Calculated properties

formula; symmetry; case; theory; result
orthorhombic Ag2SiS2Se; Imm2; -; B1WC; calculated Eg^dir 1.381 eV
rhombohedral CdGeO3; R3c; constrained to the ZnGeO3 lattice; DFT-LDA; calculated Eg^dir 1.933 eV
stannite-type Cu2CdSiTe4; -; -; revPBE0; calculated Eg^dir 1.973 eV
trigonal LaHBrI; P-3m1; -; MS-B86bl; calculated Eg^dir 3.578 eV
Mg2KAlTe4; I-42m; -; evGW0@PBEsol; calculated Eg^dir 3.062 eV
KAg3CdC6N6; P312; +0.5% biaxial strain in the (0001) plane; PBE0; calculated Eg^dir 4.327 eV
tetragonal Cs2CuBrCl6; I4/mmm; under +3% shear between [001] and [100]; hybrid DFT (HSE06); "calculated Eg^dir 1.547 eV; orientationally averaged effective hole mass (harmonic average) 0.997 m_0; energy difference ΔE with respect to the unstrained lattice 0.130 meV per atom; shear stress τ 0.053 GPa"
trigonal Rb2NaTa3O9; P-3m1; constrained to the K2NaTa3O9 lattice; DFT (r2SCAN); calculated Eg^dir 2.521 eV